Simulation summary

1. a parallel bilayer of H-WTe2 on SnS2 in AbC BcB stacking, sites lettered from the bottom, anions in capitals, strained to a common lattice: HSE06-D3(BJ) on r2SCAN+rVV10 geometries (remark: not checked against measurements; sensitive to the layer spacing, which this method didn't relax) energy relative to AbC AbA stacking -18.47 meV per unit cell
2. a parallel bilayer of H-WTe2 on ZrS2 in AbC BcB stacking, sites lettered from the bottom, anions in capitals, strained to a common lattice: HSE06-D3(BJ) on r2SCAN+rVV10 geometries (remark: not checked against measurements; rough, as the gap is nearly or fully closed; sensitive to the layer spacing, which this method didn't relax) energy relative to AbC AbA stacking 24.56 meV per unit cell
3. parallel bilayer of H-WTe2 on HfS2 with its upper layer shifted 7/12 of the cell's long diagonal from AbC CaC stacking, sites lettered from the bottom, anions in capitals, strained to a common lattice, AbC AbA is at 1/3: r2SCAN+rVV10 (remark: not checked against measurements; rough, as the gap is nearly or fully closed) energy relative to AbC AbA stacking 12.46 meV per unit cell, van der Waals gap (distance between facing atomic planes) 3.394 angstrom, electrostatic potential offset between vacuum plateaus (top minus bottom) 273.2 mV